Calculated properties

Compound; Symmetry; Functional; Calculated band-gap energy [eV]
PdKF₃; Pm3̄m; DFT (r2SCAN); 0.00